Formula, Space group, Method, Result
Ba2MgAu3Sn4, P-4m2, r²SCAN, EFG Vzz (Ba) 5.59 ×10²¹ V/m²; asymmetry parameter η of the Ba EFG tensor 0.03; magnitude of the Ba quadrupole coupling constant 31.9 MHz; highest Ba NQR frequency 15.9 MHz; EFG Vzz (Mg) -0.96 ×10²¹ V/m²; asymmetry parameter η of the Mg EFG tensor 0.00
Co3ZnAl4, "P4/mmm, no. 123", r²SCAN, real part of the dielectric function at 633 nm 2.6; imaginary part of the dielectric function at 633 nm 19
Ra2Cu(OH)6, P21/c, r²SCAN, Cu magnetic moment 0.67 Bohr magnetons
C12H12Cu2N2O10, "P-1, no. 2", HSE06, computed lowest direct bandgap 2.54 eV
ZrO(SO4), "C2/c, no. 15", r²SCAN, formation enthalpy -2.39 eV per atom
Ti2MnAu, P4/mmm, r²SCAN, formation enthalpy -0.30 eV per atom
CsK2Sb, "Fm-3m, no. 225", r²SCAN with spin–orbit coupling, spin-orbit split-off energy 0.49 eV; SOC-induced valence-band spin splitting 0.00 meV; linear spin-splitting coefficient for holes 0.00 eV Å; conduction-band spin splitting 0.00 meV; SOC-induced spin-splitting parameter α (conduction band) 0.00 eV Å
Li2IrF6, "P42/mnm, no. 136", r²SCAN shifted to the HSE06 gap, n⊥c (λ = 589 nm) 1.71; refractive index along the c axis at 589 nm 1.91
Cs3NaTh2S6, "C2/m, no. 12", r²SCAN+rVV10, conduction-band effective mass at 10° from the a axis 0.63 m₀; b-axis electron effective mass 0.78 m₀; conduction-band effective mass at 10° from the normal to the (001) plane 0.93 m₀
Y2Si, "Cmcm, no. 63", r²SCAN, volume-normalised absorption cross-section of a small spherical particle in water over 400–700 nm 17 μm²/μm³; volume-normalised absorption cross-section of a small spherical particle in water over 700–1350 nm 5.9 μm²/μm³
Ti5Cu2Ga5, "C2/m, no. 12", r²SCAN, average Bader volume of Ti 11.8 Å³; average Bader volume of Cu 15.0 Å³; average Bader volume of Ga 18.7 Å³
La4SiBiSe2, "P2/m, no. 10", r²SCAN+rVV10, ρλ along the worst axis 33.4 ×10⁻¹⁶ Ω m²
CsScSnBr6, "P312, no. 149", r²SCAN+rVV10, computed Eg 2.82 eV
RbMnHfF7, Cmcm, r²SCAN+U, magnetization M 0.00 μ_B/atom
W2FePt, "P4/mmm, no. 123", r²SCAN, computed Eg 0.00 eV
UPd2Si2, "I4/mmm, no. 139", r²SCAN, color coordinate L* 75; a* 5; b* coordinate in CIELAB colour space 4; CIELAB chroma C* 6